Computed values

ωB97M(2)//PBE0-D3(BJ) run on gas-phase reaction SiH3(NiPr2) + H2O → SiH3(OH) + HNiPr2 (remark: not checked against measurements; the barrier from the reactants' complex may be much higher) finished: activation enthalpy at 298 K (one step, from separated reactants) = 71.4 kJ/mol
ωB97M-V//PBE0-D3(BJ) run on gas-phase reaction PEt3 + H2O → PEt2(OH) + C2H6 (remark: not checked against measurements; the barrier from the reactants' complex may be much higher) finished: activation enthalpy at 298 K (one step, from separated reactants) = 303.7 kJ/mol, Gibbs energy of activation at 298 K and 1 bar (one step, from separated reactants) = 347 kJ/mol, Gibbs energy of activation at 500 K and 1 bar (one step, from separated reactants) = 377 kJ/mol, Gibbs energy of activation at 700 K and 1 bar (one step, from separated reactants) = 406 kJ/mol
PBE0-D3(BJ) run on gas-phase reaction Pt(MeCp)(CH3)3 → Pt(MeCp)(CH3) + C2H6 (remark: the same calculation in ωB97M-V missed its lab check on main-group barriers) finished: activation enthalpy at 298 K (one step) = 189.2 kJ/mol, activation entropy at 298 K and 1 bar (one step) = -7 J/(mol K)
ωB97M-V//ωB97X-D3(BJ) run on the gas-phase protolysis Al(C2H5)3 + N2H4 → Al(NH2NH)(C2H5)2 + C2H6 (remark: this method missed its lab check on activation energies) finished: activation enthalpy at 298 K (from separated reactants, singlet path) = 11.0 kJ/mol
ωB97M-V//ωB97X-D3(BJ) run on the gas-phase reaction MoCp2 + HOSiH2OSiH2OH → MoH(OSiH2OSiH2OH)Cp2, second reactant: a molecular model of a pair of neighbouring silanols; surface modeled: silica (remark: not checked against measurements; a proton relay through the neighboring OH wasn't searched, and can be far lower) finished: activation enthalpy at 298 K (from separated reactants, triplet path) = 70.5 kJ/mol
optB88-vdW//PBE0-D3(BJ) run on gas-phase reaction CH3CH2OH → C2H4 + H2O (remark: the same calculation in ωB97M-V missed its lab check on main-group barriers) finished: activation enthalpy at 298 K (one step) = 239.5 kJ/mol
ωB97M-V//ωB97X-D3(BJ) run on gas-phase reaction Al(CH3)3 + Si(NH2)(OSiH3)3 → Al(CH3)2(NH2) + Si(CH3)(OSiH3)3, second reactant: a molecular model of an amino group on oxide; surface modeled: silicon oxynitride (remark: not checked against measurements) finished: activation enthalpy at 298 K (from separated reactants, singlet path) = 19.0 kJ/mol
ωB97M(2)//PBE0-D3(BJ) run on gas-phase reaction In(OiPr)3 → In(OH)(OiPr)2 + propene (remark: not checked against measurements) finished: activation enthalpy at 298 K (one step) = 253.1 kJ/mol